Al5Ni4Ru (space group P4/mmm, tetragonal) was studied in DFT (PBEsol), where its lowest optical-branch frequency at the BZ center (negative for an imaginary mode) equals 93.02 cm^-1.
Within PET-OMAD-S (machine-learned potential), Zr8Au (space group I4/mmm) (remark: doubtful: it relaxed to a cell whose proportions differ from the given one's by over 8%) is found to have a lowest optical-branch frequency at the BZ center (negative for an imaginary mode) of 67.28 cm^-1.
InSe3 (space group P1, triclinic) was studied in rVV10, where its lowest optical-branch frequency at the BZ center (negative for an imaginary mode) equals 32.94 cm^-1.
NbSe4Zr (space group P2/m, monoclinic) was studied in rVV10, where its lowest optical-branch frequency at the BZ center (negative for an imaginary mode) equals 83.06 cm^-1.
CoIrNi2Sc4 (space group R-3m, rhombohedral) was studied in MACE-MPA-0 (machine-learned potential), where its lowest optical-branch frequency at the BZ center (negative for an imaginary mode) equals 96.36 cm^-1.
CFSr (space group C2/m, monoclinic) was studied in DFT-LDA, where its lowest optical-branch frequency at the BZ center (negative for an imaginary mode) equals 84.03 cm^-1.
MoNbPt4 (space group Pmmm, orthorhombic) was studied in PET-OMat-S (machine-learned potential), where its lowest optical-branch frequency at the BZ center (negative for an imaginary mode) equals 75.13 cm^-1.
Within DFT (PBEsol), scandium sesquitelluride (space group C2/m, monoclinic) is found to have a lowest optical-branch frequency at the BZ center (negative for an imaginary mode) of 64.79 cm^-1.
Au2CaMg (space group P4/mmm, tetragonal) was studied in PET-OMAD-S (machine-learned potential), where its lowest optical-branch frequency at the BZ center (negative for an imaginary mode) equals 62.86 cm^-1.
AuLaSiZn2 (space group Imm2, orthorhombic) was studied in SevenNet-0 (machine-learned potential), where its lowest optical-branch frequency at the BZ center (negative for an imaginary mode) equals 49.73 cm^-1.
Within DFT (PBEsol), Ag2Cu7 (space group R-3, rhombohedral) is found to have a lowest optical-branch frequency at the BZ center (negative for an imaginary mode) of 82.19 cm^-1.
Within EAM (force field), Mo5Ta3 (space group I4mm, tetragonal) is found to have a lowest optical-branch frequency at the BZ center (negative for an imaginary mode) of 107.0 cm^-1.
Within DFT (PBEsol), TiNb10 (space group C2/m) is found to have a lowest optical-branch frequency at the BZ center (negative for an imaginary mode) of 91.40 cm^-1.
Within PET-OMat-S (machine-learned potential), Ag2CaSe2 (space group P-3m1, trigonal) is found to have a lowest optical-branch frequency at the BZ center (negative for an imaginary mode) of 58.67 cm^-1.
μ-Ni6Ta7 was studied in DFT (PBEsol), where its lowest optical-branch frequency at the BZ center (negative for an imaginary mode) equals 71.99 cm^-1.
Within PET-OMat-S+D3(BJ) (machine-learned potential), ScBr2I (space group C2/m) is found to have a lowest optical-branch frequency at the BZ center (negative for an imaginary mode) of 41.52 cm^-1.